hafnium aluminum sulfide (HfAlS2) (R-3m, #166) by DFT-PBEsol (remark: doubtful) → mean Fermi velocity 5.740 10⁵ m/s
vanadium nickel germanide (V5NiGe4) (Pm, #6) by DFT-PBEsol → density 6.790 g/cm³, mean distance to the nearest neighbour 2.397 Å, lattice constant a 4.969 Å, lattice constant b 4.163 Å, lattice constant c 7.141 Å, β of the conventional cell 91.16 °
silver iodide (AgI3) (R-3m, #166), external pressure of 1.5 GPa by DFT-r2SCAN → volume 37.1 Å³/atom
copper mercury aluminum telluride (CuHg2AlTe4) (Pmn2_1, #31), uniaxial strain ε = -1% along [100] by evGW@r2SCAN → computed smallest direct gap 0.619 eV, median energy of the optical transitions 3.751 eV
Ga4BP5 (R3m, #160) by DFT-HSE06 → computed smallest direct gap 1.416 eV, hole mass (harmonic mean over directions) 0.237 m_e
scandium yttrium selenide (ScYSe3) (P2_1/m, #11) by DFT-PBEsol → transverse speed of sound in a polycrystal 2.160 km/s, elastic Debye temperature 241.8 K
Sc2ZrCo3 (P4/mmm) by N12 (remark: doubtful) → density of states within about 0.2 eV of the Fermi level 0.700 states/eV per atom, spin polarisation near the Fermi level 9.99 %
zirconium niobium nitride (Zr4NbN4) (I4/m, #87) by vdW-DF-cx (remark: doubtful: it includes the strain energy of another functional's geometry) → energy of formation -1.92 eV/atom
PtPd2In (P4/mmm) by PET-OMat-S (machine-learned potential) → shear modulus (Hill average) 43.37 GPa, Young's modulus (Hill average) 119.1 GPa, elastic constant C11 185.4 GPa, elastic constant C12 144.4 GPa, elastic constant C13 138.9 GPa, elastic constant C33 187.2 GPa
cubic SnSrO3 (Pm-3m, #221), (111)-plane biaxial strain: +1.5% by BLYP+D3(BJ) → energy relative to the unstrained cell 5.113 meV/atom, mean in-plane stress, positive in tension 3.818 GPa
Ni2CuTi5 intermetallic (Imm2, #44) by r2SCAN+rVV10 → energy of formation -0.10 eV/atom
potassium thorium sulfide (K4ThS4) (C2/m, #12) by SevenNet-l3i5+D3(BJ) (machine-learned potential) → shear modulus (Hill average) 12.98 GPa, Young's modulus (Hill average) 33.50 GPa, Poisson's ratio (Hill average) 0.290, longitudinal speed of sound in a polycrystal 3.833 km/s, transverse speed of sound in a polycrystal 2.083 km/s, elastic Debye temperature 218.2 K
TaW6Mo intermetallic (P4/mmm, #123) by DFT-HSE06 → computed band gap 0.00 eV
In4SnTe4 (Pa-3) by DFT (LDA) → energy of formation -0.26 eV/atom
calcium magnesium oxide (CaMgO4) (R-3, #148), P-1 chemical order, 50% hetero-pairs by DFT-HSE06 → energy of formation -1.84 eV/atom
Cs2N3I (P4/mbm) by HSEsol (remark: doubtful) → hole mass (harmonic mean over directions) 1.248 m_e